the gas-phase ligand-exchange reaction Sn(N(CH3)2)4 + Al(CH3)3 → Sn(N(CH3)2)3(CH3) + Al(N(CH3)2)(CH3)2 was studied in ωB97X-D3(BJ), where its Sn-C distance (new bond in the first product) equals 2.12 Å, its Sn-C Mayer bond order (new bond in the first product) equals 1.09, its Hirshfeld charge on the Sn in the first product equals 0.63 e, its Al-N distance (new bond in the second product) equals 1.78 Å, its Al-N Mayer bond order (new bond in the second product) equals 1.14 and its Hirshfeld charge on the Al in the second product equals 0.57 e.